Computed values

orthorhombic Hf₂TiN₃ in Immm, orthorhombic, -0.8% biaxial strain in the (001) plane
functional: PET-OMat-S (machine-learned potential)
volume: 11.0 Å³ per atom

Sc3TiAl2O9 in P4/mmm
functional: vdW-DF-C09
volume: 10.1 Å³ per atom